an unsupported (100) thin film of I41/amd anatase TiO2 with a thickness of 8 metal-atom layers (2×1 cell, with 4 × (O replaced by 2 F) on each face per 72 Å² cell) was studied in r2SCAN+rVV10 (remark: not checked against measurements), where its distance between cation planes 1 and 2, counting inward from the surface (average of top and bottom faces) equals 2.053 Å, its distance between cation planes 2 and 3, counting inward from the surface (average of top and bottom faces) equals 1.777 Å, its distance between cation planes 3 and 4, counting inward from the surface (average of top and bottom faces) equals 1.978 Å and its distance between cation planes 4 and 5, counting inward from the surface (average of top and bottom faces) equals 1.807 Å.

the surface reaction cyclo[CCCH(O)CCHCH](a) → CCHCHCCCHO(a) on the Mo(111) facet was studied in harmonic transition-state theory on RPBE//rev-vdW-DF2, where its log10 of the forward rate constant in s⁻¹ at 200 °C equals 10.2, its log10 of the forward rate constant in s⁻¹ at 300 °C equals 10.7, its log10 of the forward rate constant in s⁻¹ at 400 °C equals 11.0 and its log10(k_−1/s⁻¹), reverse step, T = 300 °C equals -0.7.

Rh3Te4 in C2/m (r²SCAN geometry, b < c < a setting) was studied in PBEsol + Boltzmann transport with a constant relaxation time (remark: the same calculation in r2SCAN missed its lab check on Hall coefficients for a constant mean free path; a component's sign depends on the scattering that is assumed), where its orientation-averaged normal Hall coefficient at 295 K (low field, negative for n-type conduction) equals 2.32 ×10⁻¹⁰ m³/C.

gaseous TiH⁺ (triplet, cation of: titanium monohydride) was studied in r2SCAN-D4//ωB97X-D3(BJ) (remark: the singlet is spin-contaminated, so the true gap is probably about twice this), where its ΔE_elec(singlet − triplet) equals 0.63 eV.